With r2SCAN+D4, we obtain for VNCl4 (P-1, No. 2) an E_f of -0.9 eV/atom.

Calculations on NaAgTe6 (P4/mmm) with r2SCAN+rVV10 yield an E_f of -0.2 eV/atom.

With r2SCAN, we obtain for IrGeP (P213, No. 198) an E_f of -0.3 eV/atom.

Calculations on InCr3O6 (R3, No. 146) with r2SCAN+U+rVV10 yield an E_f of -2.2 eV/atom.